Simulation summary

crystal	system	method	remark	result
rearranged form of α-cristobalite SiO2(101) with NH2, after replacing 2.5 NH2 per nm² by Cl	1.63 nm² slab cell	rev-vdW-DF2//r2SCAN+rVV10	the surface is metastable, as it has a lower form	shift of the vacuum level from the unmodified surface, relative to the potential deep in the slab 1.21 eV
fluorosilicate glass (SiOF) with 7 atomic percent fluorine (model composition Si₃₆F₈O₆₈)	reaction Si-F + NH3 → Si-NH2 + HF of one molecule with one Si-F bond, at one 1.58 Å bond picked for a low transition state, with the attacked Si bonded to F at 1.58, O at 1.60, O at 1.61 and O at 1.62 Å, and the leaving F to Si at 1.58 Å, the 1st of 2 such	rev-vdW-DF2 on r2SCAN+rVV10 geometries	barely checked against measurements; the glass is a bond-switching model; other bonds change too; probably about 0.2 eV too low, to judge by coupled cluster on molecules; the highest of 2 saddles	ΔE‡ (relative to the separated gas molecule and glass) 0.40 eV; reaction barrier measured from the molecule's most stable state beside the bond 0.53 eV